First-principles data

B3LYP-D4/C-PCM with no outer waters run on [Hf(C6H4NO2)(OH)(H2O)5]²⁺ dissolved in water, dodecahedral, singlet, ligand bound by 1 carboxyl O and 1 ring N; ligand, in any protonation state: picolinate finished: hafnium–carboxyl oxygen bond length = 2.114 Å, Hf–N(ring) distance = 2.414 Å, r(Hf-OH) = 1.989 Å, shortest bond distance between hafnium and an aqua ligand = 2.275 Å, Hf–H2O bond length (max) = 2.347 Å